Calculated properties

| Compound | Space group | System | Theory | Result |
|---|---|---|---|---|
| Ti2YS | R3m, No. 160 | - | AM05 | DOS near E_F (about ±0.2 eV) 1.262 states/eV per atom; Fermi-surface average of v_F 1.674 10⁵ m/s |
| LaCu2Ga3 | P6/mmm, No. 191 | biaxially strained by -1.6% in the (10-10) plane | r2SCAN+SOC | DOS near E_F (about ±0.2 eV) 0.289 states/eV per atom; avg. in-plane stress (+ = tension) -2.894 GPa |
| Ba2MgCd3Ge4 | C222, No. 21 | (001) plane strained biaxially by +1%, remaining dimensions unchanged | HSE06 | DOS near E_F (about ±0.2 eV) 0.248 states/eV per atom; strain energy per atom 1.714 meV per atom; avg. in-plane stress (+ = tension) 1.051 GPa |
| Zr4CoPd | P4/mmm, No. 123 | - | HSE06 | DOS near E_F (about ±0.2 eV) 0.563 states/eV per atom; degree of spin polarisation around E_F -7.08 %; largest on-site spin moment 1.798 μ_B |
| La3AlO | Pm-3m, No. 221 | applied [110]–[001] shear of +2.25% | PBEsol | DOS near E_F (about ±0.2 eV) 0.604 states/eV per atom; intraband plasma frequency ω_p (isotropic average) 4.161 eV; directionally averaged resistivity–mean free path product 15.93 10⁻¹⁶ Ω m²; strain energy per atom 1.488 meV per atom; σ_shear 0.836 GPa |
| HfTe2 | P63mc, No. 186 | biaxially strained by +2% in the (0001) plane | optB88-vdW | DOS near E_F (about ±0.2 eV) 0.173 states/eV per atom; strain energy per atom 7.112 meV per atom; avg. in-plane stress (+ = tension) 1.733 GPa |
| InAl3N3Sb | Pm, No. 6 | with the lattice vectors of InAl3N3As | PBEsol | DOS near E_F (about ±0.2 eV) 0.163 states/eV per atom |
| Si2GeSn | R-3m | - | PBEsol | DOS near E_F (about ±0.2 eV) 0.042 states/eV per atom |
| TiNbV4 | F-43m, No. 216 | - | SCAN | DOS near E_F (about ±0.2 eV) 1.866 states/eV per atom |
| NbMo4Pt2Al | P-4m2, No. 115 | with the lattice vectors of NbMo4Pt2Cu | HISS | DOS near E_F (about ±0.2 eV) 0.606 states/eV per atom |
| Ti2IrSi3 | P4/mmm | - | PBEsol | DOS near E_F (about ±0.2 eV) 0.510 states/eV per atom; c11 329.3 GPa; c12 75.44 GPa; c13 133.2 GPa; c33 286.4 GPa; c44 77.67 GPa |
| ZrHfN2 | R-3m, No. 166 | with the lattice vectors of YHfN2 | r²SCAN | DOS near E_F (about ±0.2 eV) 0.336 states/eV per atom; Fermi-surface average of v_F 7.461 10⁵ m/s; intraband plasma frequency ω_p (isotropic average) 6.830 eV; ħω_p,ab 7.235 eV; directionally averaged resistivity–mean free path product 9.193 10⁻¹⁶ Ω m²; ρ_0λ within the basal plane 8.456 10⁻¹⁶ Ω m² |